| Compound | Symmetry | System | Method | Remark | Result |
|---|---|---|---|---|---|
| SrMg2As2 | P-3m1, No. 164 | C_As | r2SCAN+rVV10 with HSE06 band edges | further charges may be stable | E(0/-) - E_VBM 0.51 eV; E_CBM - E(0/-) 1.44 eV |
| tetragonal SrHfO3 | - | Li_Sr | r2SCAN with HSE06 band edges | The perfect crystal gains by a distortion that a defect or a carrier set off in another calculation, so it is probably unstable at 0 K, and these numbers are for the undistorted form | FWHM at room temperature of the luminescence from electron capture by a centre of charge 0 0.65 eV |
| double perovskite La2ZnRhO6(11-3) | - | O-terminated, with 3 O beneath | r2SCAN | - | surface energy σ 1.3 J/m2 |
| HfTi2Pt4Sb4(101) | I-42m, No. 121 | Pt-terminated, with Sb beneath, from the bulk band edges | r2SCAN | - | EA 3.8 eV |
| Zr5AlPb2(100) | I4/mcm, No. 140 | Zr-terminated, with Pb beneath | r2SCAN | - | change in distance of the outermost Zr atoms from the slab midplane on relaxation -0.32 Å |
| Ca2Pt4Ge3Si(112) | P-4m2, No. 115 | PtGe-terminated, with Ca2Pt2GeSi beneath | r2SCAN | - | work function Φ 4.1 eV |
| delafossite YCuO2 | R-3m, No. 166 | Cl_O | r2SCAN with HSE06 band edges | further charges may be stable | zero-phonon energy for hole capture at a centre of charge 0 2.67 eV; d_FC (hole capture, initial charge state 0) 0.77 eV; mean energy of the phonons coupled to hole capture by a centre of charge 0 47 meV; crossing-point barrier for nonradiative multiphonon hole capture by the center in charge state 0 1.18 eV; luminescence band maximum for radiative capture of a hole by the defect with charge 0 1.90 eV; free-to-bound emission linewidth at room temperature (hole capture in charge state 0) 0.53 eV |
| SrBe2N2 | I4/mcm | interstitial H | r2SCAN with HSE06 band edges | - | E(+/-) - E_VBM 2.21 eV; E_CBM - E(+/-) 0.85 eV |
| TmRhSn | P-62m | (10-10) surface, ending in half a plane of TmRhSn over Sn | r2SCAN | - | work function Φ 3.9 eV |
| Hf3ZrO8 | I-42m, No. 121 | Nb_Hf, crystallographic site 2a located at 0, 0, 0 | r2SCAN with HSE06 band edges | - | E(0/-) - E_VBM 4.44 eV; E_CBM - E(0/-) 1.71 eV |
| Ag2(NO3)Br | Pnma | Ag vacancy, site 4c at 0.26 0.25 0.97 | DD-RSH-CAM | further charges may be stable; By its imaginary polar vibration the perfect crystal would distort at 0 K, and these numbers are for the undistorted form | E(0/-) - E_VBM 1.00 eV; E_CBM - E(0/-) 3.66 eV |
| LaNbO4 | I41/a | V on Nb's site | r2SCAN with HSE06 band edges | further charges may be stable; Its formation energy is below zero at every Fermi level, so either the crystal takes up this defect in bulk, or a competing phase that would limit it isn't listed | d_FC (hole capture, initial charge state -1) 1.05 eV; mean energy of the phonons coupled to hole capture by a centre of charge -1 80 meV; lower-bound estimate of the Huang–Rhys parameter S for hole trapping in charge state -1 13.1; free-to-bound emission linewidth at room temperature (hole capture in charge state -1) 0.71 eV |
| LaAs2P3 | P21/m, No. 11 | V_P, 2e site, x = 0.28, y = 0.25, z = 0.93, in the growth limit that most favours the defect | r2SCAN with HSE06 band edges | - | formation energy ΔE_f with the Fermi level at the center of the bandgap 0.71 eV |
| FeMo3S4(010) | P-1, No. 2 | FeS-terminated, with S beneath, from the bulk band edges | HSE06 | - | ionization energy 5.3 eV |
| Hf3SnO8 | P2, No. 3 | Sn_i | r2SCAN with HSE06 band edges | further charges may be stable | E(4+/2+) - E_VBM 3.32 eV; E_CBM - E(4+/2+) 2.19 eV; E(2+/0) - E_VBM 4.18 eV; E_CBM - E(2+/0) 1.32 eV |
| Ag3PS4 | Pmn21, No. 31 | silver diffusion via vacancies, ion charge: 1, path: the easiest that leads in all three directions | r2SCAN on a learned potential's paths | - | migration energy for three-dimensional diffusion 0.42 eV |
| Si | - | O_i–P_Si | HSE06 | - | total magnetization for charge state q = +1 0 μ_B |
| RbY(SeO3)Cl2(010) | P-1, No. 2 | O-terminated, with Cl beneath, from the bulk band edges | r2SCAN | - | EA 2.4 eV |
| Mg3MnH7(10-10) | P63/mmc, No. 194 | Mg2H3-terminated, with 4 H beneath | r2SCAN | - | change in distance of the outermost H atoms from the slab midplane on relaxation 0.13 Å; change in distance of the outermost Mg atoms from the slab midplane on relaxation -0.26 Å |
| UReC2(001) | Pnma, No. 62 | C-terminated, with U beneath | r2SCAN | - | work function Φ 4.2 eV |
| BiSeBr(100) | Pnma, No. 62 | Se-terminated, with Bi beneath, from the bulk band edges | r2SCAN+rVV10 | - | EA 4.0 eV |
| KLaS2 | R-3m, No. 166 | V_K | r2SCAN+rVV10 with HSE06 band edges | further charges may be stable | zero-phonon line (ZPL) for electron capture at q = 0 2.91 eV; reorganisation energy λ for electron capture by a centre of charge 0 0.54 eV; average phonon energy ⟨ħω⟩ for electron trapping at a defect of charge 0 23 meV; lower bound on the Huang–Rhys factor S for electron capture in charge state 0 23.0; classical barrier for nonradiative electron capture in the 0 charge state 2.60 eV; emission peak energy for radiative electron capture in charge state 0 2.37 eV |
| calcite-type ScBO3 | - | Cl_O | r2SCAN with HSE06 band edges | further charges may be stable | unpaired electron number in the q = +1 state 0.00; unpaired electron number in the q = 0 state 1 |
| Ba4Bi2O | I4mm | O on Bi's site, site 2a at 0 0 0.53 | HSE06 | - | E(+/0) - E_VBM 1.06 eV; E_CBM - E(+/0) 0.01 eV |
| Sr3Te2S | P-3m1 | (10-12) surface, ending in Sr3Te2S over Sr3Te2S | r2SCAN+rVV10 | - | theoretical surface gap 2.00 eV |
| GaAs | - | Hf_Ga | HSE06 | - | E_CBM - E(+/0) 0.00 eV |
| L21 Rh2MnSn(111) | - | terminated by half a layer of Mn, with Rh beneath | r2SCAN | - | mean in-plane tensile surface stress 1.0 N/m |
| Cu2MgIn2S5(20-1) | Cm, No. 8 | terminated by half a layer of Cu, with S beneath, from the bulk band edges | r2SCAN | - | ionization energy 5.7 eV |
| X2-Er2SiO5 | C2/c | (001) surface, ending in Er over O, O, O, Er and 2 O, from the bulk band edges | r2SCAN | 4f levels left out | EA 0.7 eV |
| Al2Se3 | Cc | Si on Al's site, site 4a at 0.16 0.4 0.49, in the growth that favours it most | r2SCAN with HSE06 band edges | - | defect formation energy of the +1 charge state for E_F at the valence band edge -0.29 eV; defect formation energy of the 0 charge state for E_F at the valence band edge 1.52 eV; defect formation energy of the -1 charge state for E_F at the valence band edge 3.07 eV |
| BaCuSi2P3 | P21/m, No. 11 | Se_P, 4f (0.38, 0.55, 0.25), growth limit minimizing the defect's ΔH_f | r2SCAN with HSE06 band edges | further charges may be stable | formation energy ΔE_f with the Fermi level at the center of the bandgap 1.66 eV |
| TiSb3S8 | R-3m | - | r2SCAN+rVV10 | - | strain ε of the layer when freed from the bulk 0.0 %; d_interlayer (bulk) 5.92 Å; d_min (interlayer, atom to atom) 3.56 Å |